Simulation summary

monoclinic Hf0.5Zr0.5O2, space group P21/c, doped with neodymium (12.5% of cation sites) and containing 3.12% compensating oxygen vacancies (stress-free, one quasi-random Hf14Zr14Nd4O62 cell) was studied in PBEsol (remark: not checked against measurements), where its min(a_pc, b_pc, c_pc) equals 5.178 angstrom, its intermediate edge length of the pseudocubic cell equals 5.236 angstrom and its largest pseudocubic lattice parameter equals 5.325 angstrom. P42/nmc tetragonal Hf0.75Zr0.25O2, Ba on 3.12% of cation sites, compensating O vacancies on 1.56% of O sites (stress-free, one quasi-random Hf23Zr8BaO63 cell) was studied in r2SCAN (remark: not checked against measurements; the tetragonal cell is distorted, and is tetragonal only on average), where its min(a_pc, b_pc, c_pc) equals 5.105 angstrom, its intermediate edge length of the pseudocubic cell equals 5.129 angstrom and its largest pseudocubic lattice parameter equals 5.149 angstrom.